Computed values

[PBEsol] perovskite NaFeF3, (100) facet, d_slab = 8.5 Å: max. atomic spin moment ms = 3.502 μB
[LDA] rhombohedral CrCl3, ultrathin sheet, 1L: max. atomic spin moment ms = 2.693 μB, E_MAE (easy axis > 0) = 0.007 meV atom⁻¹, MAE per unit area of the film (positive for easy axis) = 0.029 mJ/m², mL (most magnetic element) = -0.028 μB
[PBEsol] hexagonal EuHgPb (space group P63mc): max. atomic spin moment ms = 6.877 μB
[PBEsol] Rb2NaMnH6 (space group P-3m1), (11-20) surface, 5.9 Å film (remark: doubtful: two programs disagree under PBEsol): max. atomic spin moment ms = 1.669 μB